Computed values

r2SCAN-D4//ωB97X-D3(BJ) run on gas-phase dissociative electron attachment e⁻ + Mo(EtCp)(CO) → Mo(CO) + EtCp⁻ (remark: not checked against measurements) finished: 0 K thermochemical limit for the reaction = 2.25 eV
r2SCAN-D4//ωB97X-D3(BJ) run on gas-phase electron-impact dissociative ionization TiI + e⁻ → Ti⁺ + I + 2e⁻ (remark: not checked against measurements; includes a large, rough spin-orbit shift) finished: 0 K thermochemical limit for the reaction = 9.86 eV